1. Al5PAs3Sb (C222, no. 21), C2 order with 40% unlike pairs: AK13 electron band mass 0.40 mₑ
2. ZnGa2SnO6 (R3, no. 146): AM05 electron band mass 0.21 mₑ
3. La3Y2LuO9 (P3m1, no. 156): DFT (PBEsol) electron band mass 2.06 mₑ
4. Ga6AlPSb6 (Imm2, no. 44), -3% biaxial strain in the (001) plane, other dimensions held: hybrid DFT (HSE06) electron band mass 0.26 mₑ